Compound, Symmetry, Method, Electron effective mass [m_0]
CaCr2O4, Fd-3m, r²SCAN+U, 1.20
BrCl₂IIn₄, P2/m, r²SCAN+rVV10, 0.24
KLi₆O₆W, R3̄m, r²SCAN+U, 10.00
C₈H₁₄INO₂Si, P2₁, r²SCAN+rVV10, 17.00
ClF₄Rb₅, C2/m, r²SCAN+rVV10, 0.47
barium triselenide, Cmcm, r²SCAN+rVV10, 0.24
K₃O₆RhSr₂, C2/m, r2SCAN, 9.30
Al₂Br₈Ca, C2/m, r²SCAN+rVV10, 0.47
AsBi₃Se₃, P2₁/m, r²SCAN+rVV10, 0.23
BrCl₂Ti, Amm2, r²SCAN+U+rVV10, 8.00
AsLiS₃Sr, P2₁/c, r2SCAN, 0.47
Cl₄In₂LiNa, P1, r²SCAN+rVV10, 0.35
BaH₆RbRh, F4̄3m, r2SCAN, 0.84
InO₆Sr₂Ta, I4/m, r2SCAN, 0.70
CH₅NaO₆P₂, P2₁/c, r²SCAN+rVV10, 0.54
BaF₂₂Nb₂Xe₅, Fmmm, r2SCAN, 1.70